When the (001) facet of C1 Ca1 Sn1 Y2 (P4/mmm, tetragonal) is calculated with RPBE, the DFT-RPBE adsorption energy E_ads of N is -1.33 eV.
We ran RPBE on the (10-10) facet of Ge4 Mg1 Rh6 (P-6m2, hexagonal) and found that its DFT-RPBE adsorption energy E_ads of N is 0.70 eV, its DFT-RPBE adsorption energy E_ads of O is 0.19 eV and its RPBE adsorption energy difference E_ads(N) − E_ads(O) is 0.51 eV.